First-principles data

## gas-phase dissociation Sn(CH2SiMe3)Cl3⁻ → Sn(CH2SiMe3)Cl2⁻ + Cl
ωB97M-V//ωB97X-D3(BJ) results
remark: not checked against measurements
dissociation energy at 0 K: 2.36 eV

## the gas-phase dissociation Rh(N2)⁻ → Rh⁻ + N2
ωB97M-V//ωB97X-D3(BJ) results
remark: not checked against measurements; unsure, as CCSD(T) disagrees; an atom's spin-orbit lowering may be too small
dissociation energy at 0 K: 0.41 eV

## breakup of the free negative ion MoOBr2⁻ into MoBr2⁻ and O fragments
ωB97M-V//ωB97X-D3(BJ) results
remark: not checked against measurements
dissociation energy at 0 K: 6.21 eV

## gas-phase unimolecular decomposition of the SiH(NCO) cation to the SiH cation and neutral NCO
ωB97M-V//ωB97X-D3(BJ) results
remark: not checked against measurements
dissociation energy at 0 K: 3.68 eV

## the gas-phase dissociation VO(OMe)2⁺ → V(OMe)2⁺ + O
ωB97M-V//ωB97X-D3(BJ) results
remark: not checked against measurements; unsure, as CCSD(T) disagrees
dissociation energy at 0 K: 4.55 eV

## breakup of the free negative ion MoBr(CO)⁻ into Mo(CO)⁻ and Br fragments
ωB97M-V//ωB97X-D3(BJ) results
remark: not checked against measurements; a ground state's spin is unsure; spin-contaminated
dissociation energy at 0 K: 4.75 eV

## breakup of the free negative ion SeCl2⁻ into SeCl and Cl⁻ fragments
ωB97M-V//ωB97X-D3(BJ) results
remark: not checked against measurements
dissociation energy at 0 K: 1.27 eV

## gas-phase dissociation GeCl(NMe2)⁻ → GeCl + NMe2⁻
ωB97M-V//ωB97X-D3(BJ) results
remark: not checked against measurements
dissociation energy at 0 K: 3.35 eV